[DFT-LDA] SbBN2 [No. 146] (remark: doubtful): effective mass of electrons = 1.36 m_0
[DFT (PBEsol)] potassium hexabromoselenate(IV) (K2SeBr6) [No. 225], under biaxial strain of +2.25% in the (001) plane: effective mass of electrons = 0.32 m_0
[LDA+U] Pb2CdWO6 [Imm2] (remark: doubtful): effective mass of electrons = 1.79 m_0
[GLLB-SC] Ge2NI [No. 31]: effective mass of electrons = 0.59 m_0
[DFT (PBE)] Sc4InN5 [Immm], +1.6% biaxial strain in the (010) plane, other dimensions held: effective mass of electrons = 0.33 m_0
[DFT (PBE)] KBiHf2O6 [No. 38], pressurized to 15 GPa (remark: doubtful): effective mass of electrons = 0.99 m_0
[DFT (PBEsol)] MgLaLuS4 [No. 107]: effective mass of electrons = 0.70 m_0
[DFT (PBE)] SiGe [R3m]: effective mass of electrons = 0.26 m_0
[DFT (r2SCAN)] PbZrO2Se [No. 123], pressurized to 5 GPa: effective mass of electrons = 0.15 m_0
[GFN1-xTB (tight binding)] GeSi2N4 [P21/m], +0.5% biaxial strain in the (010) plane: effective mass of electrons = 0.98 m_0
[GLLB-SC] GeSb2SeTe3, sheet: effective mass of electrons = 0.12 m_0
[revPBE] zinc-blende GaP [F-43m], +2% biaxial strain in the (110) plane: effective mass of electrons = 0.20 m_0; vs measured: GaP (F-43m): electron mass = 0.25 m_e (n-type, cyclotron mass, B along [100], pulsed-field cyclotron resonance)